First-principles data

Formula & Space group & System & Theory & Remark & Result \\
\hline
MoCu5 & P4/mmm & (110) surface, 7.2 Å film & DFT-r2SCAN & - & surface energy σ 1.97 J m-2 \\
AgCu & R3̄m, No. 166 & - & DFT (LDA) & doubtful: it includes the strain energy of another functional's geometry & ΔEf 0.14 eV/atom \\
Ba₅Ga₂Bi₅(110) slab & C2/m, No. 12 & d_slab = 13.4 Å & DFT-PBEsol & - & surface energy σ 0.55 J m-2 \\
Rh₁₂CoNi₃ & P4/mmm, No. 123 & Ir substituting for Rh (IrRh) (site 1 of 5), dopant: Ir, 8.33% & DFT-r2SCAN & - & lattice parameter a 3.747 Å; lattice constant c 15.01 Å; average distance from the dopant site to its 12 nearest neighbors 2.650 Å; relative change in mean atomic volume 0.118 % \\
MgZn₃SSe₃(010) slab & Cm, No. 8 & d_slab = 6.0 Å & DFT-HSE06 & - & E_vac − E_CBM 3.14 eV \\
V₂Rh₂In & I4/mmm, No. 139 & - & DFT-PBEsol & - & volume 14.5 Å³ per atom \\
RbKSe₅(010) slab & Cm, No. 8 & d_slab = 21.0 Å & rev-vdW-DF2 & doubtful: it includes the strain energy of another functional's geometry & surface energy σ 0.39 J m-2 \\
Fe16IrAu & C2/m & - & DFT-HSE06 & - & DOS within ~0.4 eV of EF 0.388 states/eV per atom; spin polarization near the Fermi level -44.14 %; largest local magnetic moment (spin contribution) 3.070 Bohr magnetons \\